DFT results

ZnBeTe2 in I-42d, #122 was studied in r²SCAN+rVV10, where its ΔE_rxn for Te(s) release equals 0.90 eV per Te atom and its first-step mass loss due to Te release equals 38.7 %. Within r²SCAN+rVV10, Bi2MgTe4 in R-3m, #166 (remark: the crystal is unstable) is found to have a ΔE_rxn for Te(s) release of 0.38 eV per Te atom.